formula  space group  case  functional  remark  specific surface energy [J/m2]  expt.
Ti3GeO8  P2/m  (100) surface  r2SCAN  -  0.94  -
θ-AlF3 (1 0 1) surface  -  -  r2SCAN  -  1.06  -
SrAu2Al2  I4/mmm  (104) surface  r2SCAN  -  1.00  -
FeB2  Pnma  (100) surface, no spin  r2SCAN  -  2.85  -
Y2Zn5Si (1 3 1) surface  Cmcm, no. 63  -  r2SCAN  -  1.44  -
ordered TiGe0.25Si1.75 (3 1 2) surface  I212121, no. 24  -  r2SCAN  -  1.76  -
La3AlGe (1 2 0) surface  Pmc21, no. 26  -  r2SCAN  -  0.92  -
YFe4Si2 (2 1 1) surface  Pnnm, no. 58  -  r2SCAN  -  1.98  -
AuNpN (1 0 2) surface  P4/nmm, no. 129  -  r2SCAN  -  0.92  -
Rb2Se2O7  C2/c  (100) surface  r2SCAN  -  0.15  -
double perovskite Ba2NiMoO6 (3 3 1) surface  -  -  r2SCAN+U  may be polar  1.17  -
CaCu6Ge2  Cmcm  (021) surface  r2SCAN  -  1.11  -
ordered Mg0.2Zn0.8Se (1 3 0) surface  I-4, no. 82  -  r2SCAN  -  0.54  -
Mn3FeP4 (0 1 1) surface  Pm, no. 6  -  r2SCAN  -  1.38  -
Cu3GeTe4 (1 1 2) surface  I-42m, no. 121  -  r2SCAN+rVV10  -  0.56  -
Cu2CdIn2Se5  C2221  (011) surface  r2SCAN  -  0.40  -
CaCd2 (0 3 1) surface  Imma, no. 74  -  r2SCAN  -  0.74  -
OsSi2 (2 1 1) surface  Cmce, no. 64  -  r2SCAN  -  2.10  -
Ti2GeC MAX phase  P63/mmc  (0001) surface  r2SCAN  -  2.63  -
Ga4SiO8 (4 0 -3) surface  C2/m, no. 12  -  r2SCAN  -  1.16  -
EuOsSi2 (0 0 1) surface  P21/m, no. 11  -  r2SCAN  -  1.31  -
B2AsP (1 0 0) surface  I-42d, no. 122  -  r2SCAN+rVV10  -  2.03  -
zinc-blende ZnSe (1 1 0) surface  -  -  r2SCAN  -  0.43  surface energy = 0.6 J/m² ((110) face, fracture energy, fracture experiments)
Zr2Ga3  Fdd2  (120) surface  r2SCAN  -  1.65  -